Simulation summary

CBr3F3Ge (space group C2/m)
functional: SevenNet-l3i5+D3(BJ) (machine-learned potential)
lowest zone-center optical phonon frequency (negative if imaginary): 10.57 1/cm

Pd2Pt2Ni7 (space group C2/m)
functional: EAM (force field)
lowest zone-center optical phonon frequency (negative if imaginary): 63.90 1/cm

UGa2 (space group P6/mmm)
functional: DFT-r2SCAN
remark: doubtful: the cell's symmetry or starting geometry may have kept it from a lower structure
lowest zone-center optical phonon frequency (negative if imaginary): 118.2 1/cm

MoVS2Se2 (space group P-6m2)
functional: rVV10
lowest zone-center optical phonon frequency (negative if imaginary): 28.31 1/cm

LuInSn2 (space group P4/nmm)
functional: DFT-PBEsol
lowest zone-center optical phonon frequency (negative if imaginary): 36.67 1/cm

Co2AgPd (space group P21/m)
functional: EAM (force field)
lowest zone-center optical phonon frequency (negative if imaginary): 62.77 1/cm

BaMnZnF6 (space group P312)
functional: MACE-MPA-0 (machine-learned potential)
lowest zone-center optical phonon frequency (negative if imaginary): 56.14 1/cm

C14H16Ag2N6O8 (space group P-1)
functional: r2SCAN+D3(BJ)
lowest zone-center optical phonon frequency (negative if imaginary): -59.24 1/cm

C13H12N2O2 (space group P-1), at 2 GPa
functional: rVV10
lowest zone-center optical phonon frequency (negative if imaginary): 64.42 1/cm

Na3Zn (space group Fm-3m)
functional: PET-OMAD-S (machine-learned potential)
lowest zone-center optical phonon frequency (negative if imaginary): 72.55 1/cm

C10H4Br2N4S4 (space group P21/c), at 1 GPa
functional: HSE06+D3(BJ)
lowest zone-center optical phonon frequency (negative if imaginary): 34.13 1/cm

HfTa3Zr4 (space group Cmmm)
functional: MACE-MPA-0 (machine-learned potential)
lowest zone-center optical phonon frequency (negative if imaginary): -39.65 1/cm

Ag4Zn2TiGeS8 (space group C2)
functional: SevenNet-0 (machine-learned potential)
lowest zone-center optical phonon frequency (negative if imaginary): 35.14 1/cm

CoAgCu3 (space group R3m)
functional: MACE-MPA-0 (machine-learned potential)
lowest zone-center optical phonon frequency (negative if imaginary): 52.15 1/cm

U2PtC2 (space group I4/mmm)
functional: DFT-r2SCAN
remark: doubtful
lowest zone-center optical phonon frequency (negative if imaginary): 94.59 1/cm

Hf5ZrN2 (space group C2)
functional: SevenNet-0 (machine-learned potential)
lowest zone-center optical phonon frequency (negative if imaginary): 67.69 1/cm

FeNiAu2 (space group P4mm)
functional: DFT-PBEsol
lowest zone-center optical phonon frequency (negative if imaginary): 65.88 1/cm

Ir5Pd (space group Cmmm)
functional: SevenNet-l3i5 (machine-learned potential)
lowest zone-center optical phonon frequency (negative if imaginary): 68.50 1/cm

LuGa2Al2 (space group I4/mmm)
functional: DFT-PBEsol
lowest zone-center optical phonon frequency (negative if imaginary): 84.14 1/cm

CaBiSe2F (space group P4/nmm)
functional: SevenNet-l3i5 (machine-learned potential)
lowest zone-center optical phonon frequency (negative if imaginary): 22.12 1/cm

MgScSn6 (space group P4/mmm)
functional: PET-OMat-S (machine-learned potential)
lowest zone-center optical phonon frequency (negative if imaginary): 49.72 1/cm

MoReGaC (space group P-3m1)
functional: DFT-HSE06
lowest zone-center optical phonon frequency (negative if imaginary): 50.71 1/cm

ordered Hf0.25Ti0.75S2 (space group C2/m)
functional: MACE-MPA-0 (machine-learned potential)
remark: doubtful: it relaxed to a cell whose proportions differ from the given one's by over 8%
lowest zone-center optical phonon frequency (negative if imaginary): -55.04 1/cm

Cd4SnO5 (space group I4/mmm)
functional: MACE-MPA-0 (machine-learned potential)
lowest zone-center optical phonon frequency (negative if imaginary): -190.7 1/cm